Simulation summary

## Ge7Si in #115, neutral silicon interstitial, 32-atom cell, Si-rich
LDA results
remark: doubtful: it includes the strain energy of another functional's geometry
formation energy E_f: 3.53 eV

## CdZn4S5 in Cm, neutral S vacancy (site 2 of 5), 30-atom cell, from the pure elements
optB88-vdW results
remark: doubtful: it includes the strain energy of another functional's geometry
formation energy E_f: 3.10 eV